SrW$_{4}$Ge (Amm2, no. 38); r2SCAN meta-GGA; volume 20 Å³ per atom
D019 Fe$_{3}$Sn, double counting: fixed, bands: pbesol, kelvin: 600; PBEsol+DMFT at 600 K with a fixed double counting; magnetic ions' share of the states at the poorer edge of the gap by DMFT, taken as 0 if there is no gap or a wide band sets it 0.00 %; mean lasting moment of the Fe atoms by DMFT 1.87 μB
Ag$_{3}$Ge$_{2}$ (Cmcm, no. 63); r2SCAN meta-GGA; energy of formation 0.1 eV per atom
La$_{15}$Ge$_{9}$O (10$\bar{1}$1) (P6$_{3}$mc, no. 186); r2SCAN meta-GGA (remark: perhaps lowered by a distortion); surface energy 0.9 J/m²
CuGa$_{2}$RhS$_{5}$ (Cmcm, no. 63); r2SCAN+rVV10; energy of formation -0.5 eV per atom
Ta$_{2}$SbO$_{7}$ (C2/c, no. 15); r2SCAN+rVV10; volume 12 Å³ per atom
AgNbSiS$_{4}$ (Amm2, no. 38); r2SCAN+rVV10; energy above competing phases 135 meV/atom; cohesive energy 4.60 eV/atom; states at Fermi level 0.24 per eV per atom
Bi$_{2}$ZnO$_{6}$ (P4$_{2}$/mnm, no. 136); r2SCAN meta-GGA; bulk modulus 148 GPa
FrMoO$_{3}$F (P4$_{1}$, no. 76); r2SCAN+rVV10; energy of formation -2.5 eV per atom
CaAlSn$_{5}$ (Cmc2$_{1}$, no. 36); r2SCAN meta-GGA; net moment 0.0 μB per atom
Ti$_{3}$Fe$_{3}$Ir$_{3}$Ga$_{2}$Ge (Imm2, no. 44); r2SCAN meta-GGA; energy of formation -0.6 eV per atom
CuSn$_{3}$As$_{5}$ (Cm, no. 8); r2SCAN+rVV10; energy of formation -0.1 eV per atom
B5AsN4 (P1); r2SCAN+rVV10; density 3.17 g/cm³; energy above competing phases 69 meV/atom; cohesive energy 6.46 eV/atom
Cu$_{8}$Cr$_{4}$Ge$_{7}$O$_{24}$ (P2/m, no. 10); HSE06 hybrid DFT (remark: the magnetic order is undecided); largest atomic moment 2.42 μB; magnetisation 0.00 T; lead of parallel spins over the best other order -43 meV per magnetic atom
ZrGdO4 (P-1, triclinic); r2SCAN meta-GGA (remark: the magnetic order is undecided); largest atomic moment 6.86 μB; magnetisation 0.55 T; lead of parallel spins over the best other order -1 meV per magnetic atom
CoInTeO$_{5}$ (P2$_{1}$/m, no. 11); r2SCAN+U+rVV10; net moment 0.0 μB per atom